Compound, Theory, ρ [g/cm3], Decomposition energy ΔEd (compound minus competing phases) [meV/atom], Energy of cohesion [eV/atom], Electronic density of states at the Fermi level N(EF) [per eV per atom]
B2 InNi, DFT-r2SCAN, 9.54, 110, 3.62, 0.43